First-principles data

When Si₃H₈ adsorbed on silicon-terminated CoSi₂(111) with a precoverage of 3.4 ethylcyclopentadienyl per nm² (1.49 nm² cell) is calculated with rev-vdW-DF2 (remark: the layer has a lower arrangement that the search missed), the longest Si–H bond in the adsorbed species is 1.50 angstrom and the longest Si-Si bond length in the adsorbate is 2.35 angstrom. When an O atom (bonded to 4 Zn; 2.67 Å from the defect) at interstitial H (charge -1; as H on metal; nearest metals Zn at 1.7 Å, Zn at 1.7 Å, Zn at 1.7 Å, Zn at 3.3 Å and Zn at 3.4 Å) in amorphous In-Zn oxide (In:Zn = 1:5) is calculated with r2SCAN (remark: such values missed their lab check; a learned potential made the glass; usually not the lowest form at this charge; the sign means little, as η is near 1), the C_Q(¹⁷O) is -2.93 MHz and the asymmetry ηQ of the quadrupole coupling tensor is 0.90. When gaseous Rh(Me-amd) (name: (N,N'-dimethylacetamidinato)rhodium) is calculated with binary-encounter-Bethe (BEB) theory on Hartree-Fock orbitals with an ωB97M-V threshold (remark: not checked against measurements; a ground state's spin is unsure), the ⟨σ_ion v⟩ for Maxwellian electrons at kT_e = 2 eV is 1.6e-15 m³/s and the ⟨σ_ion v⟩ for Maxwellian electrons at kT_e = 3 eV is 8.2e-15 m³/s. We ran HSE06 ΔSCF on r2SCAN+rVV10 geometries on a surface Ti atom (bonded to 5 O, and to F of the adsorbate; 0.8 Å below the adsorbate-free surface's top heavy atom) beside intact adsorbed hexafluoroacetylacetone (enol) on bare (101) surface of anatase TiO₂ (coverage 0.86 per nm²) (remark: its lab check passed, but had no case like this; its calibration, in a metal, may not carry over; at best metastable, as a reacted form is lower; less sure, as electrons probably drifted into a level that the hole pulls down; less sure for a transition metal in a compound) and found that its binding energy Eb of the titanium 2p3/2 level with respect to the vacuum level of the surface without adsorbates (calibrated to one measured line) is 463.47 eV. We ran rev-vdW-DF2 on the reaction MoO2(acac)2* → MoO2(acac)* + acac* on Mo(110) precovered with 9.1 O per nm² (1.75 nm² cell, acac: acetylacetonate) (remark: this method missed its lab check on clean surfaces' barriers; the barrier may be too high, as the path starts above the reactants' lowest state; DFT didn't follow the whole path) and found that its intrinsic activation energy of the surface step, from the adsorbed reactant is 1.17 eV, its transition-state energy referenced to the vapor-phase reactant is -3.94 eV and its ΔETS relative to the clean surface (gas-phase reference for both) is 2.02 eV. When gaseous FeI2(CO) (name: carbonyldiiodoiron) is calculated with CCSD(T)//ωB97X-D3(BJ) (remark: not checked against measurements; this method's vertical and adiabatic electronic energies are in an impossible order, so at least one is poor), the vertical ionisation energy (VIE) is 8.74 eV and the adiabatic ionization potential with rearrangement of the cation is 8.96 eV. When the band of the Mo-O stretch of O bonded to Ir and Mo (one mode per cell) at the reacting site after the step MoOCl4 → MoOCl3* + Cl* on bare Ir(111) (1.0 nm² cell) is calculated with r2SCAN+rVV10 (remark: the product may have lower forms), the mean length of the bonds involved in the stretch is 1.768 angstrom and the k∥ (Cartesian, interatomic, along the bond) is 28.6 eV/Å². We ran PBE0-D3(BJ)/SMD//B3LYP-D4 on Si-C cleavage by F⁻(aq) in SiF₃-CH₂CH₂SiH₃ (cluster model for SiC or SiCO) (3 further explicit waters, etchant at 1 mol/L, associative path) (remark: this method missed its lab check) and found that its activation free energy at 25 °C (largest rise from the reactants or any earlier minimum, on or off the pathway) is 123.0 kJ mol⁻¹ and its log₁₀(k_TST/s⁻¹) per bond (25 °C, [etchant] = 1 M) is -8.7.